DFT results

[r²SCAN+rVV10] silicon-rich amorphous SiN:H network in which H makes up 13% of the atoms (Si52N56H16 cell), reaction Si-Si + HF → Si-F + H-Si of one molecule with one Si-Si bond, at one 2.56 Å bond picked for a low transition state, with the attacked Si bonded to 1 H, 2 N and 1 Si, and the leaving Si to 1 N and 3 Si at angles of 89°, 118° and 126° to the bond, with the molecule beside it, before it reacts (remark: the glass is a bond-switching model): Si···Si separation between the attacked centre and the departing atom = 2.56 angstrom, internuclear distance r between the attacked silicon and the fluorine of the attacking molecule = 3.92 angstrom, distance between the attacking molecule's fluorine and the transferring hydrogen = 0.98 angstrom, r(leaving Si···transferred H) = 3.96 angstrom
[r²SCAN+rVV10] amorphous H12Si108 (a-Si:H, 10 at.% H), reaction Si-Si + HF → Si-F + H-Si of one molecule with one Si-Si bond, at one 2.49 Å bond picked for a low transition state, with the attacked Si bonded to 4 Si, and the leaving Si to 4 Si at angles of 82°, 111° and 132° to the bond, in the product (remark: a learned potential made the glass): Si···Si separation between the attacked centre and the departing atom = 3.81 angstrom, internuclear distance r between the attacked silicon and the fluorine of the attacking molecule = 1.65 angstrom, distance between the attacking molecule's fluorine and the transferring hydrogen = 4.59 angstrom, r(leaving Si···transferred H) = 1.51 angstrom
[r²SCAN+rVV10] hydrogenated amorphous SiC with 42 atomic percent hydrogen (simulated as Si40C44H60), reaction Si-Si + HCl → Si-Cl + H-Si of one molecule with one Si-Si bond, at one 2.4 Å bond picked for a low transition state, with the attacked Si bonded to 3 C and 1 Si, and the leaving Si to 3 C and 1 Si at angles of 96°, 101° and 118° to the bond, in the product (remark: the glass is a bond-switching model; other bonds change too): Si···Si separation between the attacked centre and the departing atom = 3.07 angstrom, internuclear distance r between the attacked silicon and the chlorine of the attacking molecule = 2.46 angstrom, distance between the attacking molecule's chlorine and the transferring hydrogen = 2.46 angstrom, r(leaving Si···transferred H) = 1.55 angstrom